DFT results

According to DSH, vanadium substituting for Hf in HfZr2SnSe8 (space group #164) (1 in 4) (remark: doubtful) has a calculated largest gap near E_F of 0.701 eV, a calculated gap between the highest occupied and lowest unoccupied levels of 0.701 eV and a total spin moment per cell of 1 μ_B.
According to HSE06, a neutral native H interstitial in LiH2SeI (space group #51) (40-atom cell) has a calculated largest gap near E_F of 2.386 eV, a calculated gap between the highest occupied and lowest unoccupied levels of 1.784 eV, a total spin moment per cell of 1 μ_B and a maximum site-projected spin moment of 0.422 μ_B.
According to HSE06, Ag4Hg3Sn2Se9 (space group #1) has a calculated largest gap near E_F of 0.778 eV and a calculated gap between the highest occupied and lowest unoccupied levels of 0.778 eV.
According to r²SCAN+rVV10, Ba3Sc2Bi4 (space group #12) has a calculated largest gap near E_F of 0.576 eV and a calculated gap between the highest occupied and lowest unoccupied levels of 0.576 eV.